H-terminated Si(100)-(2×1) (one H per dimer atom), surface Si atom (bonded to 3 Si, and to Ga of the adsorbate; level with the adsorbate-free surface's top heavy atom) beside the adsorbed product of the step Si-H* + GaMe3 → Si-GaMe2* + CH4, surface coverage 0.85 nm⁻² / r²SCAN ΔSCF on r²SCAN+rVV10 geometries (remark: its lab check passed, but had no case like this; the product may have lower forms) / Si 2p3/2 core ionization energy (relative to the vacuum level of the surface with no adsorbate, calibrated using one experimental peak): 103.71 eV / silicon 2p3/2 core-electron binding energy shift (ΔCEBE) from the same level in the substrate: -0.14 eV / Si 2p3/2 CLS in the initial-state approximation, relative to the substrate peak: -0.21 eV / final-state (screening) contribution to the Si 2p3/2 binding energy shift from the substrate line: 0.07 eV